DFT results

Formula & Symmetry & Theory & Enthalpy of formation [eV per atom] \\
\hline
PrCo12B6 & R-3m, No. 166 & DFT (r2SCAN) & -0.2 \\